DFT results

* reaction SiCl* + H* → HCl* + Si* on Si-terminated ZrSi2(021) (axes c < a < b): rev-vdW-DF2 (remark: this method missed its lab check) activation energy relative to the separately adsorbed reactants 1.87 eV
* the reaction ScCp2Cl* + Al(C2H5)2* → ScCp2* + Al(C2H5)2Cl* on Al/Sc-terminated Al3Sc(111): rev-vdW-DF2 (remark: this method missed its lab check; the path may rise further; only an estimate, as no saddle converged) activation energy relative to the separately adsorbed reactants 0.53 eV
* reaction 2 NH2* → NH3* + NH* on Mo/N-terminated β-Mo2N(001): rev-vdW-DF2 (remark: this method missed its lab check; the barrier may be too low, as DFT didn't follow the whole path) activation energy relative to the separately adsorbed reactants 0.71 eV
* reaction Ru(C2H5)Cp(CO)2* + H* → Ru(C2H5)(CO)2* + CpH* on Ru(0001): RPBE//rev-vdW-DF2 (remark: only an estimate, as no saddle converged) activation energy relative to the separately adsorbed reactants 1.33 eV
* reaction of adsorbed MoCl₅ with adsorbed SiH₃ to form adsorbed MoCl₄ and SiH₃Cl on Mo(110): optB88-vdW//rev-vdW-DF2 (remark: the same calculation in rev-vdW-DF2 missed its lab check; only an estimate, as no saddle converged; further bonds break past the saddle) activation energy relative to the separately adsorbed reactants 0.56 eV
* the reaction Ti(CH3CH(CH3)O)4* + H* → Ti(CH3CH(CH3)O)3* + CH3CH(CH3)OH* on Al-terminated γ-TiAl(110): rev-vdW-DF2 (remark: this method missed its lab check) activation energy relative to the separately adsorbed reactants 2.12 eV
* the reaction Ti(NH)Cl3* + H* → Ti(NH)Cl2* + HCl* on N/Ti-terminated TiN(100): rev-vdW-DF2 (remark: this method missed its lab check; only an estimate, as no saddle converged; a reactant or product has no intact minimum) activation energy relative to the separately adsorbed reactants 2.71 eV
* the reaction cyclo[C(CHCH3)CHCHCHCH]* + O* → cyclo[C(CHCH2)CHCHCHCH]* + OH* on Ni(111): rev-vdW-DF2 (remark: this method missed its lab check) activation energy relative to the separately adsorbed reactants 1.17 eV
* conversion of adsorbed CH₃CH₂OH and adsorbed chlorine into adsorbed CH₃CH₂O and adsorbed HCl on Ir(111): RPBE//rev-vdW-DF2 (remark: the top lies below the separated reactants or products) activation energy relative to the separately adsorbed reactants 1.10 eV
* the reaction CH3CH(CH3)NC(CH3)O* + O* → CH3CH(CH2)NC(CH3)O* + OH* on Co(0001): rev-vdW-DF2 (remark: this method missed its lab check) activation energy relative to the separately adsorbed reactants 1.47 eV
* NiCl₂* + SiI₃* -> NiCl* + SiClI₃* on Ni/Si-terminated NiSi (111): RPBE//rev-vdW-DF2 (remark: further bonds break past the saddle; the top lies below the separated reactants or products) activation energy relative to the separately adsorbed reactants 0.44 eV
* reaction Ir(acac)2* + H* → Ir(acac)* + Hacac* on Al/Ir-terminated IrAl(110), Hacac: acetylacetone (enol), acac: acetylacetonate: RPBE//rev-vdW-DF2 (remark: the barrier may be far too high, as the path may not begin at the reactant's lowest pose; DFT didn't follow the whole path) activation energy relative to the separately adsorbed reactants 2.20 eV